formula, theory, remark, theoretical insulator band gap [eV]
La0.8Y0.2O1.29N0.14/GaN insulator-semiconductor interface, dielectric-dependent PBE0, a learned potential made the glass, 3.833